- Zr2MnIr2ZnAl2 (space group Fmm2): GAM formation energy per atom -0.42 eV per atom
- hexagonal Ti4AuAsO2 (space group P-6m2, hexagonal): vdW-DF-cx (remark: doubtful: it includes the strain energy of another functional's geometry) formation energy per atom -1.63 eV per atom
- monoclinic CdSnZn2O4 (space group P2/m, monoclinic): MS-B86bl (remark: doubtful: it includes the strain energy of another functional's geometry) formation energy per atom -0.87 eV per atom
- Sb2O5 (space group C2/c): MACE-MPA-0 (machine-learned potential) formation energy per atom -1.44 eV per atom [experiment: formation enthalpy = -1007.5 kJ/mol]
- rhombohedral Cu2RhI6 (space group R-3, rhombohedral): rVV10 formation energy per atom -0.50 eV per atom
- LaRe2B2 (space group I4/mmm): OFR2 formation energy per atom -0.23 eV per atom
- monoclinic CoCu2 (space group P21/m, monoclinic): r2SCAN meta-GGA (remark: not the ground state; doubtful: it includes the strain energy of another functional's geometry) formation energy per atom 0.21 eV per atom
- tetragonal Ca2MgAg4Zn3 (space group P-4m2, tetragonal): PET-MAD-S 1.6 (machine-learned potential) formation energy per atom -0.21 eV per atom
- δ-SnAu (space group P63/mmc): PET-OMat-S (machine-learned potential) formation energy per atom -0.21 eV per atom [experiment: formation enthalpy = -31 kJ/mol (nickel arsenide structure)]
- orthorhombic C10H4F2O2Te (space group Pnma, orthorhombic): r2SCAN+D3(BJ) formation energy per atom -0.25 eV per atom
- La2Ni3MnGa4 (space group P-4m2): DFT-LDA (remark: doubtful: it includes the strain energy of another functional's geometry) formation energy per atom -0.42 eV per atom
- tetragonal Sn3Cd3Se5Te (space group P4mm, tetragonal): BLYP (remark: doubtful: it includes the strain energy of another functional's geometry) formation energy per atom -0.43 eV per atom
- trigonal TiTaSTe3 (space group P3m1, trigonal): HSE06+D3(BJ) formation energy per atom -0.79 eV per atom
- trigonal Pt5SSe8Te (space group P3m1, trigonal): DFT-LDA (remark: doubtful: it includes the strain energy of another functional's geometry) formation energy per atom -0.39 eV per atom
- TaW3S5Te3 (space group P3m1): r2SCAN meta-GGA (remark: doubtful: it includes the strain energy of another functional's geometry) formation energy per atom -0.61 eV per atom
- rhombohedral Zr4CrN5 (space group R-3m, rhombohedral): BEEF-vdW formation energy per atom -1.41 eV per atom
- MnAl2SnO6 (space group R3): DFT-LDA (remark: doubtful: it includes the strain energy of another functional's geometry) formation energy per atom -2.50 eV per atom
- MgSc2HfO (space group P4/mmm): MACE-MPA-0 (machine-learned potential) formation energy per atom -1.16 eV per atom
- tetragonal CoAuSn (space group I4/mmm, tetragonal): MACE-MPA-0 (machine-learned potential) formation energy per atom 0.06 eV per atom
- Co2Cu7Sn3 (space group P3m1): r2SCAN meta-GGA (remark: doubtful: it includes the strain energy of another functional's geometry) formation energy per atom 0.12 eV per atom
- Ba2Zn2Ge (space group C2/c): PET-OMAD-S (machine-learned potential) (remark: doubtful: it relaxed to a cell whose proportions differ from the given one's by over 8%) formation energy per atom -0.27 eV per atom
- tetragonal YScRh2Te2 (space group P-4m2, tetragonal): PET-OMat-S (machine-learned potential) formation energy per atom -1.07 eV per atom
- monoclinic Ba2Zn2PBiO (space group Cm, monoclinic): r2SCAN meta-GGA formation energy per atom -1.24 eV per atom
- monoclinic Na2LaYS4 (space group P2/m, monoclinic): DFT-LDA (remark: doubtful: it includes the strain energy of another functional's geometry) formation energy per atom -1.95 eV per atom
- tetragonal Co3Ni (space group P4/mmm, tetragonal): rMS-RPBEl (remark: doubtful: it includes the strain energy of another functional's geometry) formation energy per atom -0.01 eV per atom
- Ga8PAs4Sb3 (space group R3m): DFT (PBEsol) formation energy per atom -0.21 eV per atom
- hexagonal Ti2CSb (space group P63/mmc, hexagonal): SCAN (remark: doubtful: it includes the strain energy of another functional's geometry) formation energy per atom -0.80 eV per atom
- triclinic Ag4SiGeS6 (space group P1, triclinic): MS2 (remark: doubtful: it includes the strain energy of another functional's geometry) formation energy per atom -0.25 eV per atom
- monoclinic GaAl4AsSb4 (space group Cm, monoclinic): DFT (PBEsol) formation energy per atom -0.16 eV per atom
- tetragonal Mn2Ni2PdCu (space group I4/mmm, tetragonal), I4/mmm site ordering, fraction of unlike pairs = 56%: PET-OMat-S (machine-learned potential) formation energy per atom -0.06 eV per atom
- PdPt2Ni8 (space group C2/m): HSE06 hybrid DFT (remark: doubtful: it includes the strain energy of another functional's geometry) formation energy per atom -0.19 eV per atom
- monoclinic CdZn4SeTe4 (space group Cm, monoclinic): SevenNet-l3i5 (machine-learned potential) formation energy per atom -0.50 eV per atom